Simulation summary

## tetragonal PZT 50/50 (Pb$_{2}$ZrTiO$_{6}$) in P4/mmm, tetragonal
DFT (PBEsol) results
a: 4.052 Å
length of lattice vector c: 8.020 Å
theoretical density: 8.189 g/cm³
avg. NN distance r$_{NN}$: 2.138 Å

## Fe7Co in P2/m, +0.8% biaxial strain in the (100) plane
DFT (PBE) results
a: 2.448 Å
lattice parameter b: 4.045 Å
length of lattice vector c: 9.401 Å
theoretical density: 8.057 g/cm³
avg. NN distance r$_{NN}$: 2.448 Å
shortest Co nearest-neighbour distance: 2.448 Å